compound & system & method & remark & result \\
\hline
free-standing (100) slab of antipolar orthorhombic (Pbca) ZrO$_2$ with 6 cation layers & indexed to lattice parameters 10.1, 5.3 and 5.1 Å, clean slab with relaxed in-plane lattice vectors, areas of the bulk-truncated slab & HSE06 on r2SCAN+rVV10 geometries & not checked against measurements; the k-mesh can miss a band edge & two-surface average ionization energy (IE) 8.17 eV; electron affinity referenced to the mean vacuum level of the two surfaces 3.03 eV; computed band-gap energy (counting any surface states) 5.13 eV \\
slab model of the orthorhombic Pca21 HfO$_2$ (101) surface (free-standing, 8 cation layers) & c as the polar axis, biaxial strain of -3%, no adsorbates, positive and negative faces defined by the unrelaxed slab's polarization & r2SCAN+rVV10 & not checked against measurements; the film left that phase as it relaxed, and what it became depends on the search; the k-mesh can miss a band edge & ionization potential of the positively poled surface 5.85 eV; VBM depth below the vacuum level of the negative polar face 5.85 eV; E$_{ea}$ (positively polarised face) 2.18 eV; electron affinity of the negative polar surface 2.18 eV; computed band-gap energy (counting any surface states) 3.67 eV \\
freestanding (010)-oriented monoclinic Hf$_{0.5}$Zr$_{0.5}$O$_2$ (P21/c) thin film with a thickness of 6 cation layers & Hf planes alternating with Zr planes, H$_2$O coverage: 2 per 27 Å² cell on each face & r2SCAN+rVV10 & not checked against measurements; sensitive to the arrangement of H; the k-mesh can miss a band edge & two-surface average ionization energy (IE) 6.08 eV; electron affinity referenced to the mean vacuum level of the two surfaces 1.68 eV; computed band-gap energy (counting any surface states) 4.40 eV \\